First-principles data

| compound | space group | case | theory | remark | result | experiment |
|---|---|---|---|---|---|---|
| Si-II | - | - | revPBE | - | calculated band gap 0.00 eV | Si (diamond structure, Fd-3m): band gap 1.12 eV |
| Zn6SSe5 | P3m1 | neutral Se monovacancy (site 2 of 5), 36-atom cell, from the pure elements | DFT (PBE) | doubtful: it includes the strain energy of another functional's geometry | defect formation energy 2.85 eV | - |